Calculated properties

## Ba₂SrIn₂AsP₃ (Cm)
r2SCAN+D3(BJ)-ATM+SOC results
remark: doubtful: it includes the strain energy of another functional's geometry
energy of mixing from Ba2SrIn2As4 and Ba2SrIn2P4 in the C2/m structure: 5.380 meV/atom